DFT results

rhombohedral SrGa2As2O7 (space group R32); hybrid DFT (HSE06); calculated least direct gap: 5.52 eV
triclinic B28C3 (space group P1); hybrid DFT (HSE06); calculated least direct gap: 2.31 eV
cubic TlInSiF6 (space group Fm-3m); hybrid DFT (HSE06); calculated least direct gap: 4.78 eV
orthorhombic neodymium sulfide (NdS2) (space group Pnma); hybrid DFT (HSE06) (remark: 4f levels left out); calculated least direct gap: 1.80 eV
orthorhombic Ge2SiO6 (space group Ibam); hybrid DFT (HSE06); calculated least direct gap: 5.95 eV; density: 3.21 g/cm³; energy above competing phases: 34 meV/atom
La4CuMn3P3O4Te (space group P4/nmm); hybrid DFT (HSE06); calculated least direct gap: 1.04 eV
monoclinic PtTiSF6 (space group C2); r2SCAN+U+rVV10; calculated least direct gap: 0.72 eV
Li3BiO4 (space group P42/mnm); hybrid DFT (HSE06); calculated least direct gap: 2.97 eV
hexagonal Ba2O(O2) (space group P6_3/mmc); DFT (r2SCAN); calculated least direct gap: 2.85 eV
monoclinic beryllium manganese oxide (Be4MnO5) (space group P2_1); r2SCAN+U; calculated least direct gap: 2.70 eV
monoclinic cobalt hafnium niobium nitride (Co2Hf2NbN5) (space group C2/m); DFT (r2SCAN); calculated least direct gap: 0.36 eV
triclinic silver hafnium titanium oxide (Ag2HfTiO5) (space group P1); DFT (r2SCAN); calculated least direct gap: 0.34 eV
orthorhombic cadmium manganese titanium oxide (CdMn3Ti2O8) (space group Imm2); r2SCAN+U; calculated least direct gap: 1.17 eV
monoclinic gadolinium ruthenium oxide (Gd3RuO6) (space group P2_1/c); hybrid DFT (HSE06); calculated least direct gap: 2.14 eV
AuWSe3 (space group P2); r2SCAN+rVV10; calculated least direct gap: 0.77 eV
monoclinic Sr2Pr2FeGa2ReO12 (space group C2/c); hybrid DFT (HSE06) (remark: 4f levels left out); calculated least direct gap: 1.57 eV